DFT results

crystal; case; functional; remark; quadrupole coupling C_Q of ¹⁷O [MHz]
underdense amorphous InGaZnO4 of density 5.24 g/cm³; "O atom (bonded to 1 In, 1 Ga and 1 Zn; 3.34 Å from the defect) at interstitial H (charge -1; as a hydroxyl; nearest metals Zn at 2.5 Å, In at 2.7 Å, Zn at 2.7 Å, Ga at 3.0 Å and Zn at 3.2 Å)"; LAK on r2SCAN geometries; "such values missed their lab check; a learned potential made the glass; metals trap two of the electrons, and in HSE06 such forms are almost never as stable as charge +1; includes a lasting rearrangement of the glass"; -5.37